Simulation summary

According to r²SCAN+rVV10 shifted to the HSE06 gap, C10H16ClNO4 (space group P21/m, monoclinic) has a threshold energy for direct absorption of 1 per micrometer of 5.29 eV, a computed onset energy in excess of the band gap Eg of 0.10 eV, a threshold energy for direct absorption of 10 per micrometer of 5.34 eV, a linear absorption coefficient (direct transitions, 589 nm) of 0.00 per μm and a η_max of an ideal 0.5 μm thick solar cell (direct transitions only) of 0.0 %. At the r²SCAN+rVV10 shifted to the HSE06 gap level, Br3GaGe (space group Cmcm, orthorhombic) shows a refractive index n along [100] at λ = 589 nm of 2.88, a n (E ∥ b, λ = 589 nm) of 2.75 and a refractive index at 589 nm for light polarized along c of 2.84.